Simulation summary

Task: estimate the r2SCAN meta-GGA result for monoclinic Zn-Ga compound ZnGa (C2/m).
Answer: heat of formation 0.1 eV/atom

Q: What does r²SCAN+U give for SrFeF6 (P-1)?
A: The energy offset ΔE to the next same-spin valence band is 1.11 eV and the energy separation between the spin-up and spin-down valence-band maxima is 0.94 eV.

Q: What does r²SCAN+rVV10 give for monoclinic Y4Se3S2 (C2/m)?
A: The C46 is -12.9 GPa.

Task: estimate the r²SCAN+rVV10 result for triclinic CeCl3·7H2O (P-1).
Answer: energy offset ΔE to the next same-spin valence band 0.00 eV

Task: estimate the r2SCAN meta-GGA result for orthorhombic Ti-Nb-Ir compound Ti6NbIr5 (Immm).
Answer: mean Ti Bader volume 9.2 Å3, mean Nb Bader volume 17.1 Å3 and mean Ir Bader volume 21.7 Å3

Q: What does r2SCAN meta-GGA give for tetragonal La-Mg-In compound La5Mg4In (P4/mmm)?
A: The nearest-neighbour La–In distance is 3.42 Å and the nearest-neighbour La–Mg distance is 3.42 Å.

Task: estimate the r²SCAN+rVV10 result for triclinic C10H12CdN4O4 (P-1).
Answer: incompressibility 18 GPa

Q: What does r²SCAN+rVV10 give for monoclinic cesium lithium mercury chloride CsLiHgCl4 (P21/m)?
A: The average QTAIM charge of Cs is 0.87 e, the average QTAIM charge of Li is 0.91 e, the average QTAIM charge of Hg is 0.86 e and the average QTAIM charge of Cl is -0.66 e.

Task: estimate the r²SCAN+U+rVV10 result for rhombohedral cesium bismuth cobalt chloride CsBiCo2Cl8 (R-3).
Answer: largest sphere-integrated spin magnetic moment 2.55 Bohr magnetons

Q: What does r2SCAN meta-GGA give for Y2Pd15Ag2 (R-3m)?
A: The mean Y Bader volume is 15.7 Å3, the mean Pd Bader volume is 17.1 Å3 and the mean Ag Bader volume is 17.0 Å3.

Task: estimate the r2SCAN meta-GGA result for monoclinic Sc-Fe-Rh compound Sc4FeRh (C2/c).
Answer: heat of formation -0.3 eV/atom

Task: estimate the r2SCAN meta-GGA result for monoclinic potassium iridium fluoride KIrF5 (C2/c).
Answer: ΔE_hull 0.0 meV/atom, E_coh 3.92 eV/atom, crystal density 5.07 g/cm3, DFT+SOC formation energy -2.171 eV/atom and cohesive energy Ec including the spin-orbit interaction 3.83 eV/atom